Calculated properties

According to r2SCAN+rVV10, the reaction [C6H5N]H* + Hf(NMe2)4 → [C6H5N]Hf(NMe2)3* + HNMe2 (Hf(NMe2)4 = tetrakis(dimethylamido)hafnium) at a full inhibitor layer of aniline (bound by aniline → C6H6N* + ½ H2; 3.7 per nm²), less one molecule per cell, on Cu(110) (clean surface) (1.08 nm² cell) has a transition-state H-N distance of the reacting pairs, shorter of the two of 1.18 Å, a longer reacting H-N distance at the transition state of 1.44 Å, a transition-state Hf-N distance of the reacting pairs, shorter of the two of 2.22 Å and a longer reacting Hf-N distance at the transition state of 3.95 Å.

At the r2SCAN+rVV10 level, the reaction O-H* + Hf(NMe2)4 → O-Hf(NMe2)3* + HNMe2 (Hf(NMe2)4 = tetrakis(dimethylamido)hafnium) at a full inhibitor layer of phenylphosphonic acid (bound by PhPO3H2 + OH* → PC6H5O3* + H* + H2O; 3.3 per nm²), less one molecule per cell, on amorphous HfO2 with 6.7 OH per nm² (1.19 nm² cell) (remark: one patch of a glass that a learned potential made) shows a r‡(H–N) for the reacting atoms of 1.32 Å, a r‡(Hf–O) for the reacting atoms of 3.33 Å, a r‡(O–H) for the reacting atoms of 1.18 Å and a r‡(Hf–N) for the reacting atoms of 2.12 Å.

According to r2SCAN+rVV10, the reaction N-H* + Hf(NMe2)4 → N-Hf(NMe2)3* + HNMe2 (Hf(NMe2)4 = tetrakis(dimethylamido)hafnium) at a full inhibitor layer of phenol (bound by phenol → C6H5O* + H*; 1.7 per nm²), less one molecule per cell, on NH₂/NH-terminated amorphous Si₃N₄ (4.3 NH₂/nm², 4.3 NH/nm²) (1.16 nm² cell) (remark: one patch of a glass that a learned potential made; the slab has a lower form) has a transition-state H-N distance of the reacting pairs, shorter of the two of 1.24 Å, a longer reacting H-N distance at the transition state of 1.34 Å, a transition-state Hf-N distance of the reacting pairs, shorter of the two of 2.27 Å and a longer reacting Hf-N distance at the transition state of 2.37 Å.

At the r2SCAN+rVV10 level, the reaction O-H* + Ru(EtCp)(NC4H4) → O-Ru(EtCp)* + pyrrole (Ru(EtCp)(NC4H4) = (ethylcyclopentadienyl)(pyrrolyl)ruthenium) at a full inhibitor layer of (dimethylamino)trimethylsilane (bound by SiMe3(NMe2) + H* → SiC3H9* + C2H7N; 2.8 per nm²) on amorphous SiO2 with 4.1 OH per nm² (1.45 nm² cell) (remark: one patch of a glass that a learned potential made; the slab has a lower form) shows a r‡(H–N) for the reacting atoms of 1.25 Å, a r‡(Ru–O) for the reacting atoms of 4.03 Å, a d(O–H)_TS, shortest of 3 reacting pairs of 0.97 Å, a reacting oxygen–hydrogen distance at the transition state, longest of 3 of 2.50 Å, a r‡(Ru–N) for the reacting atoms of 2.21 Å and a d(Ru–C)_TS, shortest of 4 reacting pairs of 2.17 Å.

According to r2SCAN+rVV10, the reaction [C4H9O3P]H* + Hf(NMe2)4 → [C4H9O3P]Hf(NMe2)3* + HNMe2 (Hf(NMe2)4 = tetrakis(dimethylamido)hafnium) at a full inhibitor layer of butylphosphonic acid (bound by BuPO3H2 → PC4H10O3* + ½ H2; 5.4 per nm²), less one molecule per cell, on bare Co(0001) (1.47 nm² cell) (remark: an unconfirmed saddle) has a r‡(H–N) for the reacting atoms of 1.33 Å, a r‡(Hf–O) for the reacting atoms of 3.43 Å, a r‡(O–H) for the reacting atoms of 1.17 Å and a r‡(Hf–N) for the reacting atoms of 2.17 Å.

According to r2SCAN+rVV10, the reaction [C6H5N]H* + SiH2(NEt2)2 → [C6H5N]SiH2(NEt2)* + HNEt2 (SiH2(NEt2)2 = bis(diethylamino)silane) at a full inhibitor layer of aniline (bound by aniline → C6H6N* + ½ H2; 2.7 per nm²) on W(110) (clean surface) (1.48 nm² cell) (remark: an unconfirmed saddle) has a transition-state H-N distance of the reacting pairs, shorter of the two of 1.28 Å, a longer reacting H-N distance at the transition state of 1.34 Å, a transition-state Si-N distance of the reacting pairs, shorter of the two of 1.84 Å and a longer reacting Si-N distance at the transition state of 2.00 Å.

According to r2SCAN+rVV10, the reaction [C6H5N]H* + Hf(NMe2)4 → [C6H5N]Hf(NMe2)3* + HNMe2 (Hf(NMe2)4 = tetrakis(dimethylamido)hafnium) at a full inhibitor layer of aniline (bound by aniline → C6H6N* + ½ H2; 3.4 per nm²) on clean tungsten-terminated WC(0001) (0.88 nm² cell) (remark: the layer has a lower form) has a transition-state H-N distance of the reacting pairs, shorter of the two of 1.21 Å, a longer reacting H-N distance at the transition state of 1.42 Å, a transition-state Hf-N distance of the reacting pairs, shorter of the two of 2.20 Å and a longer reacting Hf-N distance at the transition state of 2.43 Å.

According to r2SCAN+rVV10, the reaction [C6H5N]H* + Hf(NMe2)4 → [C6H5N]Hf(NMe2)3* + HNMe2 (Hf(NMe2)4 = tetrakis(dimethylamido)hafnium) at a full inhibitor layer of aniline (bound by aniline → C6H6N* + ½ H2; 3.0 per nm²) on bare Rh(111) (0.99 nm² cell) (remark: r2SCAN+rVV10's magnetism here may be an artefact) has a transition-state H-N distance of the reacting pairs, shorter of the two of 1.29 Å, a longer reacting H-N distance at the transition state of 1.32 Å, a transition-state Hf-N distance of the reacting pairs, shorter of the two of 2.27 Å and a longer reacting Hf-N distance at the transition state of 2.28 Å.

According to r2SCAN+rVV10, the reaction O-H* + Zr(NMe2)4 → O-Zr(NMe2)3* + HNMe2 (Zr(NMe2)4 = tetrakis(dimethylamido)zirconium) at a full inhibitor layer of aniline (bound by aniline + OH* → C6H6N* + H2O; 2.3 per nm²), less one molecule per cell, on hydroxylated (1̄11) surface of monoclinic ZrO₂, with 4.5 bridging OH groups per nm² (1.33 nm² cell) (remark: other bonds change too) has a r‡(H–N) for the reacting atoms of 1.27 Å, a r‡(Zr–O) for the reacting atoms of 2.29 Å, a r‡(O–H) for the reacting atoms of 1.22 Å and a r‡(Zr–N) for the reacting atoms of 2.25 Å.